Simulation summary

Q: What does PBE0-D3(BJ)//ωB97X-D3(BJ) give for the gas-phase dissociative ionization e⁻ + BH3(NMe3) → BH3⁺ + NMe3 + 2 e⁻ (remark: not checked against measurements)?
A: The thermochemical threshold energy at 0 K is 13.34 eV.

Task: estimate the r²SCAN+rVV10 result for a shorted capacitor of polar (Pca21) Hf0.5Zr0.5O2 (001) between Nb-ended NbN(111) electrodes (8 cation planes thick, ordered alloy, rock-salt NbN strained to fit the film, abrupt single-domain model, polarization counted from cubic fluorite) (remark: not checked against measurements; an electrode reconstructed).
Answer: out-of-plane polarization in the film's middle as a share of the bulk's 88 %